Calculated properties

Compound & Symmetry & Functional & Result \\
\hline
YAt₂Br & C2/m & r2SCAN+rVV10 & hole density-of-states effective mass 0.97 mₑ; effective density of states for holes at T = 300 K 2.4e+19 cm^-3; E(VB) − E(VB−1) 0.53 eV \\
C10H8N2O8Se2V2 & P-1 & r2SCAN+rVV10 & hole density-of-states effective mass 11 mₑ; effective density of states for holes at T = 300 K 8.8e+20 cm^-3; VB1–VB2 splitting in the spin channel of the VBM 0.00 eV \\
InAlS₃ & P2₁/m & r2SCAN+rVV10 & hole density-of-states effective mass 4.0 mₑ; effective density of states for holes at T = 300 K 2e+20 cm^-3; E(VB) − E(VB−1) 0.01 eV \\
YICl2 & C2/m & r2SCAN+rVV10 & hole density-of-states effective mass 11 mₑ; effective density of states for holes at T = 300 K 9.6e+20 cm^-3; E(VB) − E(VB−1) 0.02 eV \\